Computed values

## Li2MgGeS4 [I-4]
hybrid DFT (HSE06) results
theoretical bandgap energy: 4.08 eV

## K2Na2CdP2 [R-3m]
r2SCAN+rVV10 results
net spin moment: 0.00 Bohr magnetons per atom

## cesium germanium triiodide [Amm2]
G0W0 with spin-orbit coupling results
theoretical bandgap energy: 1.29 eV
experiment: CsGeI3 (phase not stated): band gap = 1.63 eV (direct)

## Sc₃CS₂ [P3̄m1]
phonons alone in r2SCAN, at 300 K results
r2SCAN electron mean free path at room temperature: 8.0 nm